* wurtzite AlN (P63mc), Y on Al's site next to interstitial N, charge -3: DFT (r2SCAN) Bader effective charge of an individual N atom at a distance of 1.1 Å from the defect center -2.30 e, Bader effective charge of an individual N atom at a distance of 2.1 Å from the defect center -2.32 e, q_Bader(N) averaged over 2 atoms 2.3 Å from the defect center -2.28 e, q_Bader(Al) averaged over 4 atoms 2.3 Å from the defect center 2.42 e, q_Bader(N) averaged over 2 atoms 3.0 Å from the defect center -2.36 e, Bader effective charge of an individual N atom at a distance of 3.1 Å from the defect center -2.39 e
* GaN, Sc dopant on a Ga site complexed with a F dopant on a N site, charge 0, atom: N with 3 Ga at 1.91 to 1.95 Å and 1 Sc at 2.09 Å, 2.1 Å from the defect: DFT (r2SCAN) N Bader charge q (ground state) -1.64 e, defect-induced change in the Bader charge on nitrogen -0.03 e
* hexagonal BN, C dopant on a N site complexed with a B antisite on the N site, at the experimental lattice parameters, charge state +3: DFT (r2SCAN) Bader effective charge of an individual N atom at a distance of 2.5 Å from the defect center -2.20 e, B QTAIM charge (single atom, 2.6 Å from the defect centre, lower-valued of 2 site types there) 1.48 e, Bader charge on a single B atom at 2.6 Å from the defect centre, the higher of 2 distinct values there 2.13 e, Bader effective charge of an individual N atom at a distance of 2.9 Å from the defect center -2.25 e, q_Bader(B) averaged over 2 atoms 2.9 Å from the defect center 2.20 e, Bader effective charge of an individual B atom at a distance of 3.0 Å from the defect center 2.20 e
* bare (0001) β-Si3N4, N atom (bonded to 3 Si) of intact adsorbed trisilylamine, at a coverage of 0.67/nm²: r²SCAN on r²SCAN+rVV10 geometries (remark: the surface is metastable, as it has a lower form; at best metastable, as a reacted form is lower) ground-state q_Bader(N) -2.28 e, Bader charge on N in the core-hole state, including the charge of the hole -1.73 e, adsorbate Bader electron gain in the core-hole state (overstates charge transfer) 0.30
* amorphous HfO2 with 6.7 OH per nm², N atom (in C6H19AlN3; bonded to 2 C and Al) of reacted Al(NMe2)3 (turned into C6H19AlN3 (with H from the slab, on Hf and O)), coverage 0.84 per nm²: r²SCAN on r²SCAN+rVV10 geometries (remark: one small patch, and a learned potential made the glass; other products may be lower) ground-state q_Bader(N) -1.50 e, Bader charge on N in the core-hole state, including the charge of the hole -1.30 e, adsorbate Bader electron gain in the core-hole state (overstates charge transfer) 0.10
* bare Ge(100) slab with p(2×2) dimer buckling, N atom (in C2H6N; bonded to 2 C, and to Ge of the surface) of the adsorbed product of the step SiH(NMe2)3 → SiH(NMe2)2* + NMe2*, at a coverage of 0.78/nm²: r²SCAN on r²SCAN+rVV10 geometries (remark: the product may have lower forms) ground-state q_Bader(N) -1.26 e, Bader charge on N in the core-hole state, including the charge of the hole -1.20 e, adsorbate Bader electron gain in the core-hole state (overstates charge transfer) 0.33
* bare, unpassivated (-111) surface of the monoclinic polymorph of ZrO2, N atom (bonded to N and C, and to Zr of the surface) of intact adsorbed benzotriazole, at a coverage of 0.75/nm²: r²SCAN on r²SCAN+rVV10 geometries (remark: less sure, as electrons probably drifted into a level that the hole pulls down) Bader charge on N in the core-hole state, including the charge of the hole -0.80 e, adsorbate Bader electron gain in the core-hole state (overstates charge transfer) 0.23
* α-Al2O3, Y dopant on an Al site complexed with a N dopant on an O site, charge +1, atom: N with 1 O at 1.57 Å, 3 Al at 1.89 to 1.94 Å and 1 Y at 2.19 Å, part of the defect: DFT (r2SCAN) N Bader charge q (ground state) -1.32 e
* bare C54-phase TiSi2(001), N atom (bonded to 2 C and Si) of intact adsorbed SiH3(NiPr2), at a coverage of 0.64/nm²: r²SCAN on r²SCAN+rVV10 geometries (remark: the thin slab distorts; the surface is metastable, as it has a lower form; a bond of the surface opens) ground-state q_Bader(N) -1.52 e, Bader charge on N in the core-hole state, including the charge of the hole -1.33 e, adsorbate Bader electron gain in the core-hole state (overstates charge transfer) 0.53
* OH-terminated α-cristobalite SiO2(101) bearing 4.9 single Si–OH groups per square nanometer, N atom (in C6H20N4Ta; bonded to 2 H and Ta; accepting an H bond from O) of the adsorbed product of the step O-Ta(NMe2)4* + NH3 → O-Ta(NH2)(NMe2)3* + HNMe2 (earlier: Ta(NMe2)5 binds at O-H and loses NMe2 as HNMe2), at a coverage of 0.61/nm²: r²SCAN on r²SCAN+rVV10 geometries (remark: the product may have lower forms) ground-state q_Bader(N) -1.33 e, Bader charge on N in the core-hole state, including the charge of the hole -1.30 e, adsorbate Bader electron gain in the core-hole state (overstates charge transfer) 0.13